We ran LAK on r2SCAN geometries on an O atom (bonded to 1 In and 3 Zn; 2.73 Å from the defect) at an O vacancy holding one H (charge +1; as H on metal; the missing O was bonded to 1 In, 1 Ga and 1 Zn; nearest metals Zn at 1.9 Å, In at 2.1 Å, Ga at 2.7 Å, Zn at 3.4 Å and Zn at 3.4 Å) in reduced-density amorphous InGaZnO$_4$ (ρ = 5.53 g cm⁻³) (remark: such values missed their lab check; a learned potential made the glass; includes a lasting rearrangement of the glass) and found that its ¹⁷O quadrupolar coupling constant C_Q is -1.66 MHz.